First-principles data

When Pca2_1 ZrO2:(Gd,Si) with 6.25% Gd and 3.12% Si on the cation sublattice and 1.56% charge-compensating V_O on the O sublattice (stress-free, one quasi-random Zr29Gd2SiO63 cell, uniform polarization reversal through the tetragonal structure) is calculated with r2SCAN+rVV10 (remark: this method missed its lab check; real films switch at far lower fields), the intrinsic coercive field from the maximum slope of the switching path, forward is 9.6 MV/cm and the Ec (intrinsic, max. path slope, backward) is 6.1 MV/cm.